First-principles data

r²SCAN+rVV10 run on orthorhombic WTlSe2Cl (Pca21, #29) finished: net spin moment = 0.0 Bohr magnetons per atom
DFT-PBE run on orthorhombic ZrLiSi (Pnma, #62) finished: net spin moment = 0.0 Bohr magnetons per atom
r²SCAN+rVV10 run on trigonal Mn7Sb8 (P-3m1, #164) finished: net spin moment = 1.6 Bohr magnetons per atom
r²SCAN+rVV10 run on tetragonal Bi2TbO4Br (P4/mmm, #123) (remark: 4f moments left out) finished: net spin moment = 0.0 Bohr magnetons per atom
r²SCAN+rVV10 run on hexagonal Zn4NaSb3 (P-6m2, #187) finished: net spin moment = 0.0 Bohr magnetons per atom
r²SCAN+U+rVV10 run on monoclinic VSCl3 (P2/c, #13) finished: net spin moment = 0.0 Bohr magnetons per atom
DFT-r2SCAN run on tetragonal Ba2TlO3Br (P4/nmm, #129) finished: net spin moment = 0.0 Bohr magnetons per atom
r²SCAN+U run on CaYCrO4 (Cmc21) finished: net spin moment = 0.0 Bohr magnetons per atom